DFT results

T-phase (P42/nmc) ZrO₂ (112) film with 12 layers of metal ions and vacuum on both sides, Miller indices referred to a 3.6 × 3.6 × 5.2 Å cell, clean surface by r²SCAN+rVV10 (remark: not checked against measurements) → surface stress along the cell's 5.08 Å edge (positive if tensile) -2.19 N/m, surface stress perpendicular to the cell's 5.08 Å edge (positive if tensile) 5.41 N/m, magnitude of the shear surface stress along the cell's 5.08 Å edge 0.03 N/m